r²SCAN predicts that Hf₃Ti₂Sn₃ [P6₃/mcm] has an avg. Bader vol. (Hf) of 18.6 Å3, an avg. Bader vol. (Ti) of 12.3 Å3 and an avg. Bader vol. (Sn) of 27.6 Å3.
r2SCAN+rVV10 gives 1T-CrTe₂ [P-3m1] a mean interband ε″ (800–2500 nm) of 13.
r²SCAN predicts that Sr₂ScRh₄Sb₃ [P-4m2] has a formation enthalpy of -0.87 eV per atom.
r²SCAN gives La₂Pd₃AuSn₄ [P-4m2] a calculated bandgap of 0.00 eV.
r²SCAN predicts that BaMgZn₂Al₂ [P-3m1] has a minimum zinc–aluminum bond distance d_min of 2.58 angstrom, a minimum magnesium–zinc bond distance d_min of 2.96 angstrom and a minimum barium–aluminum bond distance d_min of 3.58 angstrom.
r2SCAN+U predicts that Bi₂V₃(PO₄)₆ [P1] has a mean Bader charge on bismuth atoms of 2.13 e, a mean Bader charge on vanadium atoms of 2.31 e, a mean Bader charge on phosphorus atoms of 3.89 e and a mean Bader charge on oxygen atoms of -1.44 e.
r²SCAN predicts that La₃Zn₂Ge₄ [C2/m] has a ratio of absorption cross-section to particle volume for a small sphere suspended in water at wavelengths of 400 to 700 nm of 12 μm²/μm³ and a ratio of absorption cross-section to particle volume for a small sphere suspended in water at wavelengths of 700 to 1350 nm of 4.4 μm²/μm³.
r²SCAN gives HfZr₂Sn₂ [P4/mbm] a formation enthalpy of -0.52 eV per atom.
r²SCAN gives Co₂Sn₃ [C2/c] a minimum cobalt–tin bond distance d_min of 2.50 angstrom.
r²SCAN gives LaMgIrO₆ [P312] a La-5d N(EF) per eV per La atom of 0.065, a La-4f N(EF) per eV per La atom of 0.047, an Ir-5d N(EF) per eV per Ir atom of 1.27 and an O-2p N(EF) per eV per O atom of 0.39.
r²SCAN predicts that Sm6RuO12 [R-3] has a μ_Ru (excl. 4f moments) of 1.10 μ_B.
r2SCAN+U gives Fe₂InSnO₆ [P1] a magnetization M of 0.10 μB/atom.
r2SCAN+rVV10 shifted to the HSE06 gap gives TlAsO₂ [Cc] a static index of refraction (electronic only) of 2.20, a high-frequency relative permittivity of 4.83, a refractive index n (λ = 589 nm) of 2.30, a Δn(λ → ∞) of 0.086, a birefringence at 589 nm of 0.105 and an Abbe no. of 16.
r²SCAN gives the 99Ru Mössbauer spectrum of Ba2RhRuO6 [C2/m] a site-averaged isomer shift δIS (rel. to Ru metal) of -0.09 mm/s.
r2SCAN+rVV10 gives C₁₄H₁₂Cl₂N₂ [P2₁/c] an electric field gradient Vzz at N of -10.7 ×10²¹ V/m², an asymmetry parameter η of the N EFG tensor of 0.27, an unsigned quadrupole coupling constant (QCC) of N of 5.28 MHz, a highest zero-field quadrupole resonance frequency of the N nuclei of 4.31 MHz, an electric field gradient Vzz at Cl of 35.6 ×10²¹ V/m² and an asymmetry parameter η of the Cl EFG tensor of 0.15.
r²SCAN predicts that Mg₃HfRh₄ [P4/mmm] has a minimum hafnium–rhodium bond distance d_min of 2.71 angstrom and a minimum magnesium–rhodium bond distance d_min of 2.71 angstrom.
r²SCAN predicts that Eu₅V₃O₇S₆ [Pmmn] has an O 2p electron count per atom (filled states) of 4.8, an occupied O 2p band centre relative to EF of -3.64 eV, a S 3p electron count per atom (filled states) of 4.6 and an occupied S 3p band centre relative to EF of -2.44 eV.
r2SCAN+rVV10 predicts that ZrHI₃ [Ima2] has a formation enthalpy of -0.84 eV per atom.
r²SCAN gives LaZrNbN₃ [P2₁/m] an electric field gradient Vzz at La of -9.10 ×10²¹ V/m², an asymmetry parameter η of the La EFG tensor of 0.39, an unsigned quadrupole coupling constant (QCC) of La of 45.3 MHz, a highest zero-field quadrupole resonance frequency of the La nuclei of 9.57 MHz, an electric field gradient Vzz at Zr of -4.61 ×10²¹ V/m² and an asymmetry parameter η of the Zr EFG tensor of 0.46.
r²SCAN gives LaSi₁₀ [P6₃/mmc] an electric field gradient Vzz at La of 9.63 ×10²¹ V/m², an asymmetry parameter η of the La EFG tensor of 0.00, an unsigned quadrupole coupling constant (QCC) of La of 48.0 MHz and a highest zero-field quadrupole resonance frequency of the La nuclei of 10.3 MHz.
r2SCAN+U gives Cr₂ZrO₇ [Pnnm] a plasma frequency of 0.49 eV, a root-mean-square Fermi velocity of 1.28 ×10⁵ m/s, an electrical resistivity times electron MFP of 315 ×10⁻¹⁶ Ω m², a lowest Drude plasma frequency of 0.24 eV, a maximum Drude plasma frequency of 0.65 eV and a product of bulk resistivity and mean free path (ρ0λ) along the optimal axis of 197 ×10⁻¹⁶ Ω m².
r2SCAN+rVV10 gives Ra₂MnAs₂ [Ibam] an energy separation to the next valence band of the same spin of 0.01 eV.
HSE06 predicts that SrZn₂Br₆ [C2/c] has a calculated smallest direct gap of 4.71 eV and a bandgap calculated with spin–orbit coupling (SOC) of 4.62 eV.
r2SCAN+U gives Sr₂LaTi₂O₇ [Cm] a slope of ln(magnetic moment) vs. ln(volume) of 0.14 and a B of 155 GPa.